DFT results

According to r²SCAN+rVV10, a single In adatom on bare InAs(110) has a shortest interatomic distance to As at the top of the lowest hopping barrier of 2.93 angstrom, a Δz from the clean surface's topmost atom, at the saddle point of the hop with the lowest activation energy of 1.41 angstrom, a net atomic charge from Bader analysis at the saddle of the easiest hop of 0.38 e and a magnitude of the adatom's Hirshfeld spin moment at the transition state of the lowest-barrier hop of 0.38 Bohr magnetons.
At the DFT (r2SCAN) level, the Σ31 (651)[-111] symmetric tilt grain boundary in diamond-cubic Si (remark: not checked against measurements; may depend on the cell's size) shows a GB energy of 0.594 J m⁻² and a boundary excess volume V<sub>xs</sub> per unit area of 0.02 angstrom.
According to DLPNO-CCSD(T)/CBS//B3LYP-D4 plus ωB97M-V/SMD solvation, the Si(OH)<sub>3</sub>(CH<sub>3</sub>) + H<sub>3</sub>PO<sub>4</sub> reaction leading to CH<sub>4</sub> + Si(OH)<sub>3</sub>(OP(O)(OH)<sub>2</sub>) in an aqueous medium (1 M in pure H2O, no dissociation, no explicit solvent waters) (remark: checked against only a few measurements) has a free energy of reaction ΔG<sub>r</sub> (T = 25 °C) of -94.4 kJ mol⁻¹.
According to r²SCAN with half a core hole, an O atom (neighbours Ga at 1.86 Å (which has 4 O), Zn at 1.91 Å (4 O), Zn at 2.10 Å (5 O), Ga at 2.29 Å (5 O); 2.37 Å from the defect) at an O vacancy (charge +2; the missing O was bonded to 2 In, 1 Ga and 1 Zn; nearest metals Ga at 2.2 Å, Zn at 2.4 Å, In at 2.4 Å, In at 3.0 Å and Zn at 3.4 Å) in amorphous InGaZnO<sub>4</sub> (remark: such values missed their lab check; a learned potential made the glass) has a change in oxygen K-edge X-ray absorption onset energy from that of the same atom without the defect of -0.71 eV and an O K-edge XAS centroid shift vs. the same atom in the defect-free structure of -0.43 eV.
At the hybrid DFT (HSE06) level, Mg on Al's site in wurtzite AlN (P63mc) (charge 0, spin 1/2, about C3v symmetry, nucleus: Al with 4 N at 1.89 to 1.90 Å, 2.87 Å from the atom with the most spin) shows a ²⁷Al nuclear quadrupole coupling constant (NQCC) of 1.21 MHz, an EFG asymmetry parameter η of 0.00, a site spin magnetisation (Voronoi-cell integration) of -0.004 electrons, a PAW-sphere s spin population of the atom of 0.001 electrons, a N<sub>p</sub>↑ − N<sub>p</sub>↓ in the atom's PAW sphere of -0.002 electrons and a d-projected spin magnetization within the atom's PAW sphere of -0.001 electrons.
At the r²SCAN+rVV10 level, rock salt AlN with Zn on 12.5% of the cation sites and Ti on 12.5% of the cation sites (stress-free, one quasi-random Al36Zn6Ti6N48 cell) (remark: not checked against measurements) shows an a-axis length of 4.102 angstrom.
At the scalar-relativistic PBE0 level, a single gas-phase pair of neutral V and Ge atoms (ΔE = E<sub>pair</sub> − ΣE_atom, lowest electronic state identified) (remark: not checked against measurements) shows an interaction potential at an internuclear distance of 2 Å of -0.822 eV and an interaction potential at an internuclear distance of 2.2 Å of -1.552 eV.
According to HSE06 on r²SCAN geometries, an O atom (bonded to 1 In and 2 Ga; 3.57 Å from the defect) at interstitial H (charge +1; as a hydroxyl; nearest metals In at 2.7 Å, In at 2.7 Å, In at 2.9 Å, Ga at 2.9 Å and In at 3.0 Å) in amorphous In-Ga oxide (In:Ga = 1:1) (remark: such values missed their lab check; a learned potential made the glass) has an oxygen-17 quadrupolar coupling C_Q of 5.82 MHz.
At the TASK level, a Si dangling bond (backed by two Si and one O) with As in place of the Si near the interface of HfO2/SiO2 on Si(001) (0.6 Å deep in Si, interface 1, top SiO<sub>2</sub>/Si(001) interface) (remark: one site in one model; the same calculation in HSE06 missed its lab check) shows a thermodynamic charge-state transition energy (0/-2) from the top of the silicon valence band of 0.93 eV.
At the HSE06-D3(BJ)//r²SCAN+rVV10 level, the reaction N-[C4H8O]* + RuCp2 → N-Ru(C5H5)* + [C4H8O]C5H5* (RuCp2 = bis(cyclopentadienyl)ruthenium) at a full inhibitor layer of butanal (bound by butanal → C4H8O*; 0.9 per nm²) on a-Si<sub>3</sub>N<sub>4</sub> slab terminated by NH<sub>2</sub> (4.3 nm⁻²) and NH (4.3 nm⁻²) (A = 1.16 nm² per cell) (remark: not checked against measurements; a higher saddle may lie on the way; from a constrained structure, not a true saddle; its edge-sharing tetrahedra may be unusually reactive; one patch of a glass that a learned potential made; the slab has a lower form) shows a saddle-point energy relative to the isolated reactants of 3.48 eV and an activation barrier from the adsorbed state of 4.47 eV.
According to DFT (r2SCAN), Yb-doped monoclinic HfO<sub>2</sub> (P21/c) with Yb on 12.5% of cation sites and charge-compensating vacancies on 3.12% of O sites (0 GPa, Hf<sub>28</sub>Yb<sub>4</sub>O<sub>62</sub> quasirandom supercell, single configuration) (remark: not checked against measurements) has a shortest axis of the pseudocubic unit cell of 5.167 angstrom, a pseudocubic lattice parameter b<sub>pc</sub>, with a<sub>pc</sub> ≤ b<sub>pc</sub> ≤ c<sub>pc</sub> of 5.189 angstrom and a length of the longest pseudocubic cell edge of 5.327 angstrom.
At the TASK level, O-vacancy defect near the interface of an amorphous Al<sub>2</sub>O<sub>3</sub> film on amorphous InGaZnO<sub>4</sub> (layer: amorphous InGaZnO<sub>4</sub>, distance from interface 1: 5.1 Å, bonded atoms: 2 Ga + 2 Zn) (remark: one site in one model; a metastable level in HSE06; the glass itself may hold the carrier; the same calculation in HSE06 missed its lab check) shows an ε(+1/0) − E<sub>VBM</sub>, a-InGaZnO<sub>4</sub> of 1.68 eV.
According to a mean-field microkinetic model on r²SCAN+rVV10//rev-vdW-DF2 (worse than guessing on published processes), thermal-mode ALD Mo on Mo(110) (precursor: MoF<sub>5</sub>, co-reactant: NH<sub>3</sub>) (doses: 10 Pa for 2 s then 100 Pa for 10 s, with 5 s purges) (remark: this model missed its lab check; unlimited, CVD-like growth from an endless supply of gas, with solid MoN favoured; the outcome rests on a by-product's vapour pressure, which is very unsure) has a net growth per cycle of molybdenum at a deposition temperature of 200 °C of 0.71 atoms/nm².
According to ωB97X-D3(BJ), gaseous Hf(OtBu)3⁻ (singlet, anion of: tris(tert-butoxo)hafnium) has a r(Hf-O) (center to ligand) of 1.958 angstrom and a bond angle ∠(O–Hf–O) of 120 deg.
At the LC-ωPBE-D3(BJ)/SMD//B3LYP-D4 level, the aqueous cleavage of the Si-N bond of Si(NHSiH3)2F-NHSiH3 (a cluster model of silicon nitride) by water (helped by H2PO4⁻) (3 further explicit waters, etchant at 1 mol/L, associative path) (remark: this method missed its lab check; the change with temperature is unreliable; ωB97M-V's Si-N barriers are far below those from measured etch rates) shows a log10 k (Eyring, per bond, k in s⁻¹, 80 °C, 1 M etchant) of 5.0 and a log10 k (Eyring, per bond, k in s⁻¹, 160 °C, 1 M etchant) of 4.5.
According to ωB97M-V/SMD//B3LYP-D4, the first intermediate in the aqueous cleavage of the Si-O bond of Si(OH)3-OHf(OH)3 (a cluster model of a silicate of Hf) by HF with H3O⁺ (3 further explicit waters, etchant at 1 mol/L, its parts already together, associative path; at this point: adduct) has a Si–O(leaving group) Wiberg bond index of 0.69, a net atomic charge of the silicon centre from intrinsic atomic orbitals of 1.90 e, an IAO charge on the leaving O of -0.90 e and a bond order (Wiberg) of the new Si–F linkage of 0.43.